DFT results

r2SCAN predicts that the (001) surface of Ti2Sn [Pnma] (12.8 Å film) has a work function of 3.42 eV. EAM (force field) gives Ta5Cu [C2/m] (remark: doubtful: it relaxed to a cell whose proportions differ from the given one's by over 8%) a lowest optical phonon at the zone centre (negative if imaginary) of 62.67 cm⁻¹. PBEsol predicts that the (101) facet of NiGe$_{4}$ [#125] (5.7 Å film) has a surface energy of 0.80 J/m2. HSE06 predicts that alpha-tungsten trioxide [#129] has a calculated widest gap near the Fermi level of 1.711 eV and a calculated gap between filled and empty levels of 1.711 eV. As measured, WO3 (P21/c) has a band gap of 2.72 eV. r2SCAN+rVV10 predicts that Pb substituting for As (site 4 of 4) in Hf2Zr2Ni3As8 [P-4m2] (6.25% Pb) has a density of states within about 0.4 eV of the Fermi level of 0.456 states/eV per atom. r2SCAN predicts that a neutral Cr monovacancy (VCr) in CrGa$_{4}$ [#229] (25-atom cell, Ga-rich) has a formation energy of 2.77 eV. LDA gives Sc4C3 [I-43d] a calculated widest gap near the Fermi level of 0.274 eV and a calculated gap between filled and empty levels of 0.274 eV. EAM (force field) gives Fe$_{2}$CoAl [#216] a lowest optical phonon at the zone centre (negative if imaginary) of 213.3 cm⁻¹. r2SCAN+rVV10 gives the (10$\bar{1}$0) facet of Mn$_{6}$Ge$_{2}$P [#189] (5.5 Å film) (remark: doubtful: it includes the strain energy of another functional's geometry) a surface energy of 1.96 J/m2. HSE06 gives Ti$_{5}$Mo$_{3}$C$_{2}$N$_{2}$ [#5] a density of states within about 0.4 eV of the Fermi level of 0.398 states/eV per atom. LDA predicts that Cl replacing S (ClS) (site 3 of 4) in Pb$_{4}$Sn$_{3}$S$_{4}$Se$_{3}$ [#8] (1 in 12) (remark: doubtful: it includes the strain energy of another functional's geometry) has a substitution energy of -0.25 eV. r2SCAN+D3(BJ) gives a two-dimensional (2D) nanosheet of Cu$_{2}$HfSe$_{3}$ [#11] (2 layers) a hole mass (harmonic mean over directions) of 0.572 m_e. MS-PBEl predicts that neutral interstitial In ($\mathrm{In_{i}}$) in In$_{3}$PSb$_{2}$ [#164] (24-atom cell) has a density of states within about 0.4 eV of the Fermi level of 0.418 states/eV per atom. HISS gives the (010) facet of Mg$_{3}$S$_{2}$Se [#71] (7.9 Å film) an ionization energy of 5.81 eV. PBEsol predicts that BaWO4 [P21/m] has a formation energy of -2.65 eV/atom. As measured, BaWO4 (I41/a) has a formation enthalpy of -407.7 kcal/mol, or -2.947 eV/atom (298 K). vdW-DF3-opt1 gives ScAgZn$_{2}$ [#216] a density of states within about 0.4 eV of the Fermi level of 0.431 states/eV per atom. HSE06 predicts that the (010) surface of Mg2LaPt [Cmcm] (15.5 Å film) has a work function of 2.63 eV. HISS gives I replacing Se (ISe) in a sheet of InGaSeTe (1 in 9) a calculated widest gap near the Fermi level of 1.405 eV, a net spin moment of the cell of 1 μB and a largest spin moment on one atom of 0.061 μB. PBEsol predicts that Fe$_{13}$In$_{2}$Ga [#38] has a density of states within about 0.4 eV of the Fermi level of 0.812 states/eV per atom, a spin polarisation near the Fermi level of -24.58 %, a largest spin moment on one atom of 2.489 μB and an energy of mixing from Fe13Ga3 and Fe13In3 in the Amm2 structure of 16.78 meV/atom. r2SCAN predicts that the (10$\bar{1}$0) facet of AuZn$_{5}$ [#189] (8.2 Å film) has a mean distance to the nearest neighbour of 2.597 Å, a distance between the film's outermost nuclei of 6.672 Å and a shortest distance between two atoms of 2.539 Å. PET-OMat-S (machine-learned potential) gives Cu$_{2}$NiSiO$_{5}$ [#12] a shear modulus (Hill average) of 43.09 GPa, a Young's modulus (Hill average) of 114.9 GPa, a Poisson's ratio (Hill average) of 0.333, a longitudinal speed of sound in a polycrystal of 6.075 km/s, a transverse speed of sound in a polycrystal of 3.038 km/s and an elastic Debye temperature of 448.1 K. r2SCAN gives Mo replacing Ga (MoGa) in SC16 gallium arsenide (1 in 16) a substitution energy of 2.14 eV. r2SCAN+SOC gives W$_{3}$B$_{2}$ [#127] a density of states within about 0.2 eV of the Fermi level of 0.388 states/eV per atom. HSE06 gives Ni$_{5}$AuIn$_{2}$ [#139] a calculated band gap of 0.00 eV. PBEsol predicts that Au$_{4}$InSn$_{2}$Sb [#25] has a volume of 21.4 Å³/atom. HSE06 gives the (100) facet of silver thioarsenate [#121] (11.3 Å film) an ionization energy of 6.63 eV. HSE06 predicts that Pb replacing Cu (PbCu) in L1₁-ordered PtCu (1 in 16) (remark: doubtful: it includes the strain energy of another functional's geometry) has a substitution energy of 0.46 eV. r2SCAN predicts that Ta replacing Hf (TaHf) in HfNb$_{3}$O$_{6}$ [#148] (1 in 4) has a lattice constant a of 8.132 Å, a lattice constant c of 14.55 Å, a mean distance from the doped site to its 6 nearest neighbours of 2.016 Å and a change in volume per atom of -0.519 %. SevenNet-l3i5 (machine-learned potential) predicts that BaAg2VSe3S [P1] (remark: doubtful: it relaxed to a cell whose proportions differ from the given one's by over 8%) has a volume of 27.4 Å³/atom. SCAN+rVV10 predicts that Bi3InTe6 [Cmc21] has a calculated smallest direct gap of 0.267 eV. PET-OMat-S (machine-learned potential) gives Er replacing Al (ErAl) (4-fold site) in theta-alumina (1 in 24) a substitution energy of 0.61 eV. HSE12 gives Ge substituting for As in Ba2CdAsBi [Cmc21] (1 in 6) a calculated widest gap near the Fermi level of 0.334 eV, a calculated gap between filled and empty levels of 0.334 eV, a net spin moment of the cell of 1 μB and a largest spin moment on one atom of 0.234 μB.